Simulation summary

r²SCAN+U+rVV10 predicts that MoTl₂RbBr₆ [#14] has a magnetisation of 0.10 T.

r2SCAN predicts that ordered Ba₀.₁₂₅Sr₀.₅Ca₀.₃₇₅ [#129] has a nearest neighbours (Ba–Ca) of 3.99 Å, a nearest neighbours (Ca–Ca) of 3.99 Å, a nearest neighbours (Sr–Ca) of 4.00 Å and a nearest neighbours (Sr–Sr) of 4.16 Å.

r²SCAN+rVV10 gives RhBa₄O₂ [#63] a states at the Fermi level of 0.41 per eV per atom.

HSE06 gives TaSrRbO₄ [#11] a calculated least direct gap of 5.55 eV, a calculated band gap with spin-orbit coupling of 5.53 eV and a calculated least direct gap with spin-orbit coupling of 5.54 eV.